Relaxed structures from a DFT study of InCp adsorbed on bare wurtzite ZnO(10-10)

They can include metastable forms and reference structures, such as a clean host or a free molecule. Learned potentials proposed many of the starting structures, and made any amorphous part.

A slab (C5H5InO64Zn64), relaxed in r2SCAN+rVV10 with the first 64 atoms held:
139
Lattice="12.9027 0 0 0 10.3924 0 0 0 30" pbc="T T F"
O 1.611 1.972 5
O 4.837 1.972 5
O 8.062 1.972 5
O 11.288 1.972 5
O 1.611 7.168 5
O 4.837 7.168 5
O 8.062 7.168 5
O 11.288 7.168 5
Zn 1.607 0.163 5.344
Zn 4.833 0.163 5.344
Zn 8.059 0.163 5.344
Zn 11.284 0.163 5.344
Zn 1.607 5.359 5.344
Zn 4.833 5.359 5.344
Zn 8.059 5.359 5.344
Zn 11.284 5.359 5.344
Zn 3.224 2.578 5.815
Zn 6.45 2.578 5.815
Zn 9.675 2.578 5.815
Zn 12.901 2.578 5.815
Zn 3.224 7.774 5.815
Zn 6.45 7.774 5.815
Zn 9.675 7.774 5.815
Zn 12.901 7.774 5.815
O 3.22 4.541 5.964
O 6.446 4.541 5.964
O 9.671 4.541 5.964
O 12.897 4.541 5.964
O 3.22 9.737 5.964
O 6.446 9.737 5.964
O 9.671 9.737 5.964
O 12.897 9.737 5.964
O 0.003 1.941 7.765
O 3.228 1.941 7.765
O 6.454 1.941 7.765
O 9.68 1.941 7.765
O 0.003 7.137 7.765
O 3.228 7.137 7.765
O 6.454 7.137 7.765
O 9.68 7.137 7.765
Zn -0.001 5.179 7.878
Zn 3.225 5.179 7.878
Zn 6.45 5.179 7.878
Zn 9.676 5.179 7.878
Zn -0.001 10.376 7.878
Zn 3.225 10.376 7.878
Zn 6.45 10.376 7.878
Zn 9.676 10.376 7.878
Zn 1.616 2.556 8.675
Zn 4.841 2.556 8.675
Zn 8.067 2.556 8.675
Zn 11.293 2.556 8.675
Zn 1.616 7.752 8.675
Zn 4.841 7.752 8.675
Zn 8.067 7.752 8.675
Zn 11.293 7.752 8.675
O 1.612 4.53 8.758
O 4.838 4.53 8.758
O 8.064 4.53 8.758
O 11.289 4.53 8.758
O 1.612 9.726 8.758
O 4.838 9.726 8.758
O 8.064 9.726 8.758
O 11.289 9.726 8.758
O 1.641 1.926 10.543
O 11.264 1.926 10.543
O 4.814 1.956 10.59
O 8.091 1.956 10.59
Zn 1.67 5.176 10.598
Zn 11.233 5.176 10.598
O 1.632 7.141 10.556
O 4.832 7.124 10.57
O 8.074 7.125 10.57
O 11.273 7.141 10.556
Zn 1.634 10.354 10.632
Zn 4.836 10.368 10.642
Zn 8.068 10.368 10.642
Zn 11.27 10.354 10.632
Zn 4.832 5.144 10.659
Zn 8.073 5.144 10.659
O 0.001 4.493 11.345
Zn 0.001 2.522 11.414
Zn 6.453 2.585 11.444
Zn 0.001 7.812 11.388
Zn 6.453 7.775 11.441
Zn 3.186 2.575 11.526
Zn 9.719 2.576 11.526
Zn 3.229 7.784 11.476
Zn 9.677 7.784 11.477
O 6.452 9.739 11.547
O 0 9.755 11.519
O 3.212 4.546 11.604
O 6.452 4.547 11.575
O 9.692 4.546 11.605
O 3.232 9.745 11.572
O 9.672 9.745 11.573
Zn 0 5.108 13.129
O 0 7.085 13.248
O 0.001 1.993 13.279
Zn 0 0.032 13.434
O 6.453 1.959 13.373
O 3.198 7.123 13.39
O 6.453 7.148 13.37
O 9.708 7.124 13.391
Zn 3.197 0.012 13.511
Zn 9.708 0.012 13.512
O 3.139 1.999 13.46
O 9.766 1.999 13.46
Zn 3.171 5.152 13.547
Zn 6.452 5.176 13.531
Zn 9.735 5.153 13.548
Zn 6.453 10.375 13.494
Zn 4.819 2.752 13.975
Zn 8.086 2.752 13.976
Zn 1.56 7.917 14.026
Zn 11.345 7.92 14.027
Zn 4.821 7.965 13.96
Zn 8.085 7.965 13.96
O 4.813 4.571 14.332
O 8.092 4.571 14.332
O 1.581 9.741 14.294
O 11.324 9.744 14.298
O 4.825 9.781 14.3
O 8.08 9.78 14.3
Zn 1.507 2.658 14.358
Zn 11.398 2.657 14.36
O 1.462 4.61 14.359
O 11.442 4.61 14.361
In 0.003 5.536 15.885
H 1.298 0.855 15.951
H 11.562 0.888 15.984
C 0.721 1.727 16.255
C 12.167 1.749 16.266
C 1.161 2.783 17.065
C 11.774 2.815 17.088
H 2.192 3.009 17.305
H 10.755 3.072 17.346
C 0.03 3.493 17.545
H 0.046 4.235 18.331
